{"formula": "WTiO4", "sg": "Cmmm", "case": "+2.25% uniaxial strain along [001], other dimensions held", "xc": "LDA", "density of states at the Fermi level [states/eV per atom]": 0.579, "uniaxial stress, positive in tension [GPa]": 9.114}
{"formula": "orthorhombic Fe9Pt2Ge", "sg": "#65", "case": "-1% axial strain in the [100] direction", "xc": "PET-OMat-S (machine-learned potential)", "energy relative to the unstrained cell [meV/atom]": 0.328, "uniaxial stress, positive in tension [GPa]": -0.875}
{"formula": "trigonal ordered WSe0.75Te1.25", "sg": "#156", "case": "-0.8% (0001) biaxial strain", "xc": "HSE06@PBE", "calculated band gap [eV]": 1.08}
{"formula": "Re3FeSi4", "sg": "R3", "xc": "PET-OMat-S (machine-learned potential)", "remark": "without LO-TO splitting", "highest zone-center phonon frequency [cm⁻¹]": 444}
{"formula": "monoclinic Hf2TiMoSi4", "sg": "#6", "case": "+1% (001) biaxial strain", "xc": "r2SCAN", "lattice constant a [Å]": 5.126, "lattice constant b [Å]": 3.752, "lattice constant c [Å]": 6.576, "density [g/cm³]": 8.050, "mean distance to the nearest neighbour [Å]": 2.525, "shortest distance from Mo to its first shell of neighbours [Å]": 2.631}
{"formula": "orthorhombic TiTaSi4", "sg": "#22", "case": "+4.5% strain along [100], no Poisson relaxation", "xc": "AM05", "density of states within about 0.2 eV of the Fermi level [states/eV per atom]": 0.264}
{"formula": "trigonal ordered Hg0.5Cd0.5Se", "sg": "#156", "xc": "HSE06", "calculated band gap [eV]": 0.64}
{"formula": "cubic RbPbBr3", "xc": "PET-OMat-S (machine-learned potential)", "bulk modulus [GPa]": 18}